Computed values

Within PBEsol, Sr2GeO2S2 (C2/m, No. 12) is found to have a formation energy of -1.94 eV per atom.
Within HSE12, ramsdellite TiO2 (biaxially strained by +2% in the (100) plane) is found to have a calculated band gap of 4.54 eV. Measurements on unstrained TiO2 (tetragonal) find a band gap of 3.1 eV.
Within r²SCAN+D3(BJ), C4MnNTe5 (C2/c) (remark: doubtful: differences from other cells or methods may come from unequal k-meshes, smearings or other settings) is found to have a largest spin moment on one atom of 1.411 μB.
Within r2SCAN, Sn3SeTe2 (I4/mmm, No. 139) (uniaxially strained by +1.5% along [001], zero transverse strain) is found to have a mean distance to the nearest neighbour of 3.086 Å, a shortest distance from Sn to its first shell of neighbours of 3.036 Å and a longest distance from Sn to its first shell of neighbours of 3.284 Å.
Fe2CoNi5 (Pmmm) was studied in MEAM (force field), where its bulk modulus equals 191 GPa.
Within r2SCAN, Mn4Se3S (P-43m, No. 215) (remark: not the ground state) is found to have a Poisson's ratio (Hill average) of 0.382, a longitudinal speed of sound in a polycrystal of 4.405 km/s, a transverse speed of sound in a polycrystal of 1.928 km/s and an elastic Debye temperature of 221.2 K.
Within WC, Nb5MoSn2 (P-4m2, No. 115) (biaxially strained by -3% in the (001) plane) is found to have a density of states within about 0.2 eV of the Fermi level of 0.884 states/eV per atom.
Within SevenNet-l3i5+D3(BJ) (machine-learned potential), CCl2F3I (Cmce) (remark: doubtful: it relaxed to a cell whose proportions differ from the given one's by over 8%) is found to have a formation energy of -1.07 eV per atom.
NbRh2 (Fd-3m, No. 227) (in the NbCo2 lattice) was studied in PBEsol, where its Poisson's ratio (Hill average) equals 0.338, its longitudinal speed of sound in a polycrystal equals 8.379 km/s, its transverse speed of sound in a polycrystal equals 4.145 km/s and its elastic Debye temperature equals 601.3 K.
Within r2SCAN, Mn2B (I4/mcm) (-1.5% biaxial strain in the (001) plane) is found to have a density of states within about 0.2 eV of the Fermi level of 0.828 states/eV per atom, an energy relative to the unstrained cell of 7.837 meV/atom and a mean in-plane stress, positive in tension of -9.548 GPa.
Within PBEsol, Zr2Co6B (Fm-3m, No. 225) is found to have a formation energy of -0.42 eV per atom.
Rb2Au2SeS5 (C2, No. 5) was studied in r2SCAN, where its hole mass (harmonic mean over directions) equals 1.455 m_e.
Within r²SCAN+rVV10, Ni3Ag6In2 (C2/m, No. 12) is found to have a density of states within about 0.4 eV of the Fermi level of 0.500 states/eV per atom.
Within AM05, Zr5TiGa2C2 (Amm2, No. 38) (remark: doubtful: it includes the strain energy of another functional's geometry) is found to have a formation energy of -0.70 eV per atom.
Within PBEsol, Ag5FCl4 (I4/mmm, No. 139) is found to have a formation energy of -0.48 eV per atom.
C2BrNO (P-1) (on the lattice of C2ClNO) was studied in r²SCAN50, where its calculated smallest direct gap equals 6.768 eV.